| Crystal | Space group | Case | Theory | Result |
|---|---|---|---|---|
| orthorhombic LaTaO4 | No. 36 | -1.2% biaxial strain in the (001) plane | DFT (PBE) | longest center-to-vertex distance in the Ta coordination polyhedron 2.125 angstrom; relative change in the (001) interplanar spacing 1.160 % |
| monoclinic TaNbN | No. 8 | -0.8% biaxial strain in the (001) plane | DFT (PBEsol) | longest center-to-vertex distance in the Ta coordination polyhedron 2.141 angstrom; relative change in the (001) interplanar spacing 0.723 % |
| orthorhombic ordered Ta0.5Nb0.5RuCo | No. 44 | -0.5% uniaxial strain along [010] | DFT (r2SCAN) | longest center-to-vertex distance in the Ta coordination polyhedron 3.006 angstrom; mean ε_trans 0.174 % |
| orthorhombic ordered Hf0.5Zr0.5Ta0.5Nb0.5O4 | No. 35 | +2% uniaxial strain along [100] | DFT (r2SCAN) | longest center-to-vertex distance in the Ta coordination polyhedron 2.022 angstrom; mean ε_trans -0.305 % |
| monoclinic Ta3V | No. 10 | -0.8% biaxial strain in the (001) plane | DFT (PBEsol) | longest center-to-vertex distance in the Ta coordination polyhedron 3.341 angstrom; relative change in the (001) interplanar spacing 0.924 % |
| orthorhombic TaVO5 | No. 31 | -3% biaxial strain in the (100) plane | DFT (PBE) | longest center-to-vertex distance in the Ta coordination polyhedron 2.064 angstrom; relative change in the (100) interplanar spacing 2.414 % |
| KNaTaNbO6 | Pmmm | -2.4% biaxial strain in the (100) plane | DFT (PBEsol) | longest center-to-vertex distance in the Ta coordination polyhedron 2.000 angstrom; relative change in the (100) interplanar spacing 0.869 % |
| monoclinic TaNbO5 | No. 6 | +2% biaxial strain in the (001) plane | DFT (PBEsol) | longest center-to-vertex distance in the Ta coordination polyhedron 2.137 angstrom; relative change in the (001) interplanar spacing -1.231 % |
| orthorhombic ordered Ta0.5Nb0.5MoS4 | No. 44 | +1% biaxial strain in the (010) plane | PBE+D3(BJ) | longest center-to-vertex distance in the Ta coordination polyhedron 2.457 angstrom; relative change in the (010) interplanar spacing -0.257 % |
| orthorhombic Ta2TiSi6 | No. 21 | -1% uniaxial strain along [010] | DFT (PBEsol) | longest center-to-vertex distance in the Ta coordination polyhedron 2.763 angstrom; mean ε_trans 0.145 % |
| orthorhombic Ta2O5 | No. 65 | -0.5% biaxial strain in the (010) plane | DFT (LDA) | longest center-to-vertex distance in the Ta coordination polyhedron 2.186 angstrom; relative change in the (010) interplanar spacing 0.314 % |